Computed values

crystal  system  functional  remark  result  observed
a-In-Ga-O (cation ratio In:Ga = 1:1)  Ga atom (bonded to 6 O; to 5 O without the defect; 2.58 Å from the defect) at interstitial H (charge -1; as a hydroxyl; nearest metals Ga at 2.4 Å, Ga at 2.4 Å, Ga at 2.6 Å, In at 2.9 Å and In at 3.1 Å)  HSE06 on r2SCAN geometries  such values missed their lab check; a learned potential made the glass; it may ionize in a larger cell; metals trap two of the electrons, and in HSE06 such forms are almost never as stable as charge +1; includes a lasting rearrangement of the glass  gallium-71 quadrupolar coupling C_Q -4.3 MHz  -
IrHCl⁺ formation from gas-phase IrH2Cl (e⁻ + IrH2Cl → IrHCl⁺ + H + 2e⁻)  -  CCSD(T)//ωB97X-D3(BJ)  not checked against measurements  thermochemical threshold Eth(0 K) 12.19 eV  -
amorphous In-Ga-Zn oxide (In:Ga:Zn = 10:1:1)  In atom (neighbours O at 2.09, 2.11, 2.19 and 2.24 Å; H at 1.85 Å; nearest metal In at 3.25 Å; 1.85 Å from the defect) at an O vacancy holding one H (charge +1; as H on metal; the missing O was bonded to 4 In; nearest metals In at 2.2 Å, In at 2.2 Å, In at 2.5 Å, In at 3.1 Å and Zn at 3.4 Å)  r2SCAN ΔSCF  not checked against measurements; a learned potential made the glass; without the cell's charged background, about 0.2 eV higher per unit of positive charge  EB(In 3d) − ⟨EB(In 3d, defect-free film)⟩ 0.21 eV  -
clean α-Al2O3(0001) surface  ordered monolayer of the alcohol C18H38O (R-OH → RO* + H*, R = octadecyl, H* on a surface anion), packing density 2.56 molecules/nm², 1 per supercell  rev-vdW-DF2  not checked against measurements  energy of reaction per attached molecule starting from the unfunctionalised substrate and the gas (negative if downhill) -3.13 eV; ΔE_rxn per unit area (vs uncoated surface + gas, negative if exothermic) -8.0 eV/nm²  -
clean Ru(0001)  reaction AlMe3 → AlMe2* + Me* (AlMe3 = trimethylaluminium) at a full inhibitor layer of bis(dimethylamino)dimethylsilane (bound by SiMe2(NMe2)2 → SiC6H17N2* + ½ H2; 1.9 per nm²), less one molecule per cell,, 1.57 nm² supercell  r2SCAN+rVV10  not checked against measurements; an unconfirmed saddle  transition-state energy relative to the separated reactants -2.25 eV  -
(101) surface of α-cristobalite SiO2 with 4.9 fluorine atoms per square nanometer  etch step (*O)3SiF + HF(g) + H2O(g) → (*O)2SiF2 + *OH + H2O(g) (HF breaking the Si-O back bond, with H2O as the proton's relay), 1.63 nm² surface cell  r2SCAN+rVV10  -  product Si-F bond length (new bond) 1.58 Å; product O-H bond length (new bond) 0.96 Å  -
In on Mo's site in free-standing monolayer 2H-MoTe2  -  HSE06  such sites, shapes and spins missed their lab check  nearest-neighbor distance of the In atom (to Te) in the -2 charge state 2.86 Å; Bader charge of the In atom in charge state -2 0.92 e  -
B2 AuCd  -  PBEsol  the lattice has imaginary phonons at 295 K in one or more functionals  lattice parameter a 3.3176 Å  a = 3.33 Å (β, cP2)